Compound; Case; Theory; Average length of the stretching bonds [Å]
hydroxylated α-cristobalite SiO2(101) (single silanols, 4.9 OH/nm²); "band of the Si-O stretch of OH bonded to Si (mixed with the bend of OH bonded to Si; motion of the slab's own bonds; 5 modes per cell) at the reacting site before the step O-H* + Hf(OEt)4 → O-Hf(OEt)3* + EtOH, 1.6 nm² cell"; DFT-PBEsol; 1.641